Simulation summary

With DFT-PBEsol, we obtain for the band of the skeletal bend at CH bonded to two C and Si (mixed with the skeletal bend at CH bonded to two C; the higher in wavenumber of 2 such; one mode per cell) at the reacting site after the step Si-H* + CoCp2 → Si-C5H5* + CoH(C5H5) on hydrogen-terminated silicon (100)-(2×1) with one hydrogen atom at each end of every dimer (cell covering 1.2 square nanometres) (remark: not checked against measurements; the product may have lower forms) an I<sub>IR</sub> per cell (E ⊥ surface) of 0.1 km/mol.
With rev-vdW-DF2, we obtain for the band of the Si-Cl stretch of Cl bonded to Si (mixed with the skeletal bend at Si bonded to Cl, two O and Si; the lower in wavenumber of 2 such; one mode per cell) at the reacting site after the step O-H* + O-Si(SiCl3)Cl2* → (O)2Si(SiCl3)Cl* + HCl (earlier: Si2Cl6 binds at O-H and loses Cl as HCl; SiCl3 = trichlorosilyl) on amorphous InGaZnO4 with 6.9 OH per nm² (1.2 nm² cell) (remark: not checked against measurements; one small patch, and a learned potential made the glass; the product may have lower forms) an I<sub>IR</sub> per cell (E ⊥ surface) of 0.2 km/mol.
Calculations on the band of the bend of OH bonded to Si (the highest in wavenumber of 4 such; one mode per cell) at the reacting site after the step O-H* + Si(nPr)(OMe)3 → O-Si(nPr)(OMe)2* + MeOH on SiO<sub>2</sub>(101) (α-cristobalite, 4.9 single silanols/nm²) (cell covering 1.6 square nanometres) with r2SCAN+rVV10 (remark: not checked against measurements; the product may have lower forms) yield an I<sub>IR</sub> per cell (E ⊥ surface) of 7.9 km/mol.
Calculations on the band of the in-plane vibration of H bonded to three Ru (the lower in wavenumber of 2 such; one mode per cell) at the reacting site after the step NMe2* → MeN=CH2* + H* (earlier: NMe2 is adsorbed alone) on Ru(0001) (clean) (cell covering 1.0 square nanometres) with r2SCAN+rVV10 (remark: not checked against measurements; the product may have lower forms) yield an I<sub>IR</sub> per cell (E ⊥ surface) of 0.0 km/mol.
With r2SCAN+rVV10, we obtain for the band of the Hf-O stretch of O bonded to Hf and Mo (mixed with the antisymmetric Hf-O stretch of O bonded to three Hf and Mo; Mo-O stretch of O bonded to three Hf and Mo; one mode per cell) at the reacting site before the step O-MoO2Cl* + H2O → O-MoO2(OH)* + HCl (earlier: MoO2Cl2 binds at O-H and loses Cl as HCl) on hydroxylated monoclinic HfO2(-111), with 2.3 terminal OH and 2.3 bridging OH per nm² (1.3 nm² cell) (remark: not checked against measurements; less sure, as it couples to atoms that were held) an I<sub>IR</sub> per cell (E ⊥ surface) of 14 km/mol.
With rev-vdW-DF2, we obtain for the band of the C-C stretch of CH3 bonded to C (mixed with the C-C stretch of C bonded to three C and Ru; skeletal bend at Ru bonded to six C and O; the lower in wavenumber of 2 such; one mode per cell) at the reacting site after the step Ru(dmbd)(CO)3 → Ru(dmbd)(CO)2* + CO (dmbd = 2,3-dimethylbutadiene) on hydroxylated α-Al2O3(0001), with 15.3 bridging OH per nm² (1.4 nm² cell) (remark: not checked against measurements; the product may have lower forms) an I<sub>IR</sub> per cell (E ⊥ surface) of 1.1 km/mol.
With rev-vdW-DF2, we obtain for the band of the N-H stretch of weakly hydrogen-bonded NH bonded to two Si (3 modes per cell) at the reacting site after the step N-H* + HfCl4 → N-HfCl3* + HCl on β-Si<sub>3</sub>N<sub>4</sub>(10-10) surface terminated with 4.5 NH<sub>2</sub> and 4.5 NH per nm² (cell covering 1.3 square nanometres) (remark: not checked against measurements; the product may have lower forms) an I<sub>IR</sub> per cell (E ⊥ surface) of 130 km/mol.
With rev-vdW-DF2, we obtain for the band of the Al-O stretch of OH bonded to Al (mixed with the motion of the slab's own bonds; 2 modes per cell) at the reacting site after the step O-H* + SiMe3(NMe2) → O-SiMe3* + HNMe2 on AlN(10-10) fully covered with Al–OH and N–H groups (one adsorbate per top-layer Al or N) (cell covering 0.9 square nanometres) (remark: not checked against measurements; the product may have lower forms) an I<sub>IR</sub> per cell (E ⊥ surface) of 45 km/mol.
Calculations on the band of the rock of CH3 bonded to Mo and Si (the 2nd highest in wavenumber of 3 such; 2 modes per cell) at the reacting site before the step Cl* + SiMe3* → SiMe3Cl (earlier: SiMe3Cl dissociates at its bond to Cl) on Mo(110) (clean) (cell covering 1.1 square nanometres) with DFT-PBEsol (remark: not checked against measurements) yield an I<sub>IR</sub> per cell (E ⊥ surface) of 0.9 km/mol.
With r2SCAN+rVV10, we obtain for the band of the antisymmetric C-H stretch of CH3 bonded to N (the 2nd highest in wavenumber of 3 such; 3 modes per cell) at the reacting site after the step Si-H* + Hf(NMe2)4 → Si-Hf(NMe2)3* + HNMe2 on H-terminated 4H-SiC(0001) (one H per surface Si atom) (cell covering 1.0 square nanometres) (remark: not checked against measurements; the product may have lower forms) an I<sub>IR</sub> per cell (E ⊥ surface) of 5.3 km/mol.
With DFT-PBEsol, we obtain for the band of the antisymmetric Zn-O stretch of O bonded to Mo and three Zn (the lower in wavenumber of 2 such; one mode per cell) at the reacting site after the step MoO2Cl2 → MoO2Cl* + Cl* on bare wurtzite-type ZnO(10-10) (cell covering 1.3 square nanometres) (remark: not checked against measurements; the product may have lower forms; less sure, as it couples to atoms that were held) an I<sub>IR</sub> per cell (E ⊥ surface) of 0.0 km/mol.
Calculations on the band of the S-H stretch of weakly hydrogen-bonded SH2 bonded to Zn (the 4th highest in wavenumber of 4 such; one mode per cell) on H<sub>2</sub>S-covered zinc-blende ZnS(110) (one molecule per topmost Zn, degree of dissociation into SH and H equal to 1/3) (cell covering 1.2 square nanometres) with r2SCAN+rVV10 (remark: not checked against measurements) yield an I<sub>IR</sub> per cell (E ⊥ surface) of 0.0 km/mol.
Calculations on the band of the antisymmetric Hf-Cl stretch of Cl bonded to Hf (one mode per cell) at the reacting site after the step HfCl4 → HfCl3* + Cl* on Co(0001) (clean) (cell covering 0.8 square nanometres) with r2SCAN+rVV10 (remark: not checked against measurements; the product may have lower forms) yield an I<sub>IR</sub> per cell (E ⊥ surface) of 0.6 km/mol.
With rev-vdW-DF2, we obtain for the band of the C-H stretch of CH bonded to two C and Ir (the higher in wavenumber of 2 such; 4 modes per cell) at the reacting site after the step RuCp2 → Ru(C5H5)* + C5H5* on Ir(111) (clean) (cell covering 1.0 square nanometres) (remark: not checked against measurements; the product may have lower forms) an I<sub>IR</sub> per cell (E ⊥ surface) of 1.5 km/mol.
With DFT-PBEsol, we obtain for the band of the symmetric C-H stretch of CH3 bonded to O (one mode per cell) at the reacting site before the step OMe* + H* → MeOH (earlier: MeOH dissociates at a bond to H) on Rh(111) (clean) (cell covering 1.0 square nanometres) (remark: not checked against measurements) an I<sub>IR</sub> per cell (E ⊥ surface) of 17 km/mol.
Calculations on the band of the Zr-F stretch of F bonded to two Zr (mixed with the antisymmetric Zr-F stretch of F bonded to three Zr; the higher in wavenumber of 2 such; 8 modes per cell) on fluorinated monoclinic ZrO2(-111), with 18.0 F per nm² (cell covering 1.3 square nanometres) with rev-vdW-DF2 (remark: not checked against measurements; less sure, as it couples to atoms that were held) yield an I<sub>IR</sub> per cell (E ⊥ surface) of 57 km/mol.